Computed values

According to PBEsol ΔSCF on r2SCAN+rVV10 geometries, a C atom (bonded to 3 H and B; one of 3 alike) of intact adsorbed BMe3 on amorphous HfO₂ bearing 6.7 OH groups per square nanometer (θ = 0.84 nm⁻²) (remark: its lab check passed, but had no case like this; one small patch, and a learned potential made the glass) has an EB(C 1s) (adsorbate-free surface E_vac = 0, calibrated to one experimental line) of 287.50 eV.
At the PBEsol ΔSCF on r2SCAN+rVV10 geometries level, a C atom (bonded to H, 2 C and Co; C-C 1.42 to 1.43 Å, C-Co 2.09 Å; one of 5 alike) of intact adsorbed CoCp2 on clean (0001) surface of ruthenium (θ = 0.99 nm⁻²) (remark: its lab check passed, but had no case like this; may be in another magnetic state; a charge-transfer final state, so the main line may lie higher) shows a C 1s core-level binding energy (CLBE, Fermi-level reference, aligned to one measured peak) of 284.65 eV.
At the r2SCAN ΔSCF on r2SCAN+rVV10 geometries level, a C atom (bonded to 2 F and C, and to W of the surface; one of 2 alike) of intact adsorbed hexafluorobutadiene on clean (110) surface of tungsten (θ = 0.88 nm⁻²) (remark: its lab check passed, but had no case like this; at best metastable, as a reacted form is lower) shows a C 1s core-level binding energy (CLBE, Fermi-level reference, aligned to one measured peak) of 287.43 eV.
At the HSE06 ΔSCF on r2SCAN+rVV10 geometries level, a C atom (in a molecule with no bond to the surface; bonded to 3 H and N; one of 4 alike) of intact adsorbed Zr(NEtMe)4 on trimethylsilylated α-cristobalite SiO₂(101) (2.4 OSiMe3/nm², 2.4 OH/nm²) (θ = 0.61 nm⁻²) (remark: its lab check passed, but had no case like this; one of several forms of this termination) shows an EB(C 1s) (adsorbate-free surface E_vac = 0, calibrated to one experimental line) of 290.02 eV.
According to RPBE ΔSCF on r2SCAN+rVV10 geometries, a C atom (bonded to N and 2 C, and to Co of the surface) of intact adsorbed benzotriazole on bare Co(0001) (coverage 1.19 per nm²) (remark: its lab check passed, but had no case like this) has a C 1s core-level binding energy (CLBE, Fermi-level reference, aligned to one measured peak) of 285.37 eV.
According to RPBE ΔSCF on r2SCAN+rVV10 geometries, a C atom (in C5O5W; bonded to O and W, and to Cu of the surface; one of 2 alike) of the adsorbed product of the step W(CO)6 → W(CO)5* + CO* on clean (111) surface of copper (θ = 1.14 nm⁻²) (remark: its lab check passed, but had no case like this; the product may have lower forms) has a C 1s core-level binding energy (CLBE, Fermi-level reference, aligned to one measured peak) of 285.82 eV.
According to PBEsol ΔSCF on r2SCAN+rVV10 geometries, a C atom (bonded to 3 H and C; 1.8 Å above the adsorbate-free surface's top heavy atom) of intact adsorbed Ti(OiPr)4 on bare β-Si3N4(0001) (coverage 0.67 per nm²) (remark: its lab check passed, but had no case like this; the surface is metastable, as it has a lower form) has an EB(C 1s) (adsorbate-free surface E_vac = 0, calibrated to one experimental line) of 290.72 eV.
At the RPBE ΔSCF on r2SCAN+rVV10 geometries level, a C atom (bonded to H and 3 F) of intact adsorbed CHF3 on uncovered, distorted (100) face of TaN in its cubic phase (θ = 0.65 nm⁻²) (remark: its lab check passed, but had no case like this; the thin slab distorts; the surface is metastable, as it has a lower form; the slab is probably too thin, so it may be 0.4 eV off) shows a C 1s core-level binding energy (CLBE, Fermi-level reference, aligned to one measured peak) of 292.64 eV.
According to HSE06 ΔSCF on r2SCAN+rVV10 geometries, a C atom (in C9H24HfN3; bonded to 3 H and C; one of 3 alike) of reacted Hf(NEtMe)4 (split into C9H24HfN3 (on Al and N) and C3H8N (on Al)) on bare AlN(10-10) (coverage 0.59 per nm²) (remark: its lab check passed, but had no case like this; other products may be lower) has an EB(C 1s) (adsorbate-free surface E_vac = 0, calibrated to one experimental line) of 290.15 eV.
At the PBEsol ΔSCF on r2SCAN+rVV10 geometries level, a C atom (in C3H9Si; bonded to 3 H and Si; one of 3 alike) of the adsorbed product of the step O-H* + SiMe3(NMe2) → O-SiMe3* + HNMe2 on hydroxylated m-ZrO₂(001) at a bridging OH coverage of 7.5 nm⁻² (θ = 0.93 nm⁻²) (remark: its lab check passed, but had no case like this; the product may have lower forms) shows an EB(C 1s) (adsorbate-free surface E_vac = 0, calibrated to one experimental line) of 288.93 eV.
According to r2SCAN ΔSCF on r2SCAN+rVV10 geometries, a C atom (bonded to 3 H and C; one of 2 alike) of intact adsorbed HNEt2 on clean (111) surface of iridium (θ = 0.98 nm⁻²) (remark: its lab check passed, but had no case like this) has a C 1s core-level binding energy (CLBE, Fermi-level reference, aligned to one measured peak) of 284.46 eV.
At the r2SCAN ΔSCF on r2SCAN+rVV10 geometries level, a C atom (bonded to 3 H and Al; C-Al 1.95 Å) of intact adsorbed AlMe2Cl on clean GaAs(110) surface (θ = 0.74 nm⁻²) (remark: its lab check passed, but had no case like this) shows an EB(C 1s) (adsorbate-free surface E_vac = 0, calibrated to one experimental line) of 288.20 eV.
According to PBEsol ΔSCF on r2SCAN+rVV10 geometries, a C atom (in C5H7O2; bonded to O and 2 C; one of 2 alike) of the adsorbed product of the step Cu(acac)2 → Cu(acac)* + acac* on bare Al(111) (coverage 0.91 per nm²) (remark: its lab check passed, but had no case like this; the product may have lower forms) has a C 1s core-level binding energy (CLBE, Fermi-level reference, aligned to one measured peak) of 285.75 eV.
At the r2SCAN ΔSCF on r2SCAN+rVV10 geometries level, a C atom (in CH3; bonded to 3 H, and to Si of the surface) of reacted GaMe3 (split into C2H6Ga (on Ge) and CH3 (on Si)) on clean p(2×2)-reconstructed Si₀.₅Ge₀.₅(100) surface with asymmetric dimers (θ = 0.82 nm⁻²) (remark: its lab check passed, but had no case like this; one random arrangement of the alloy; other products may be lower) shows an EB(C 1s) (adsorbate-free surface E_vac = 0, calibrated to one experimental line) of 288.81 eV.
At the RPBE ΔSCF on r2SCAN+rVV10 geometries level, a C atom (in C5MoO5; bonded to O and Mo; one of 2 alike) of the adsorbed product of the step Mo(CO)6 → Mo(CO)5* + CO* on clean (110) surface of tantalum (θ = 0.81 nm⁻²) (remark: its lab check passed, but had no case like this; the product may have lower forms) shows a C 1s core-level binding energy (CLBE, Fermi-level reference, aligned to one measured peak) of 285.60 eV.
At the HSE06 ΔSCF on r2SCAN+rVV10 geometries level, a C atom (in C5H7O2; bonded to H and 2 C) of reacted acetylacetone (enol) (split into C5H7O2 (on Zn) and H (on O)) on clean wurtzite ZnO(101̄0) (θ = 0.75 nm⁻²) (remark: other products may be lower) shows an EB(C 1s) (adsorbate-free surface E_vac = 0, calibrated to one experimental line) of 289.45 eV.